MgAu₂Ga [P6₃/mmc, No. 194], (112̄0) in-plane biaxial strain of +0.5% by r²SCAN => strain along the (112̄0) plane normal -0.503 %
Gadox (gadolinium oxysulphide), (112̄0) in-plane biaxial strain of +2.25% by GGA-PBEsol => strain along the (112̄0) plane normal -1.790 %
In2Al2P3Sb [R3m], -2% biaxial strain in the (11-20) plane by r²SCAN => strain along the (112̄0) plane normal 1.452 %
87R-carborundum, (112̄0) in-plane biaxial strain of +2.4% by HSE => strain along the (112̄0) plane normal -0.668 %
Ti3AlC2 [P63/mmc], -1% biaxial strain in the (11-20) plane by r²SCAN => strain along the (112̄0) plane normal 0.421 %
alpha-ditantalum carbide, (112̄0) in-plane biaxial strain of +3% by r²SCAN => strain along the (112̄0) plane normal -1.736 %
Cd5Se4Te [R3m], -0.5% biaxial strain in the (11-20) plane by HSE => strain along the (112̄0) plane normal 0.474 %
2H-BaNiO3 [P63/mmc], +1% biaxial strain in the (11-20) plane by HSE => strain along the (112̄0) plane normal -0.568 %
Al₂TeO₆ [P3̄1m, No. 162], (112̄0) in-plane biaxial strain of +3% by HSE => strain along the (112̄0) plane normal -1.847 %
WTeO₆ [P6/mmm, No. 191], (112̄0) in-plane biaxial strain of +1.2% by r²SCAN => strain along the (112̄0) plane normal -0.363 %
InAlAs₂ [P3m1, No. 156], (112̄0) in-plane biaxial strain of -2% by HSE => strain along the (112̄0) plane normal 1.487 %
vanadium aluminium carbide MAX phase [P6₃/mmc, No. 194], (112̄0) in-plane biaxial strain of -2.4% by r²SCAN => strain along the (112̄0) plane normal 1.603 %